- the gas-phase reaction SeF2 → SeF + F: ωB97M-V//PBE0-D3(BJ) reaction enthalpy for bond cleavage at 298 K 347.5 kJ mol⁻¹, Gibbs energy change on reaction at 298 K and 1 bar 311 kJ mol⁻¹, Gibbs energy change on reaction at 500 K and 1 bar 286 kJ mol⁻¹, Gibbs energy change on reaction at 700 K and 1 bar 261 kJ mol⁻¹
- the gas-phase reaction Hf(MeCp)F3 → Hf(MeCp)F2 + F: r²SCAN-D4//PBE0-D3(BJ) (remark: not checked against measurements) reaction enthalpy for bond cleavage at 298 K 648.8 kJ mol⁻¹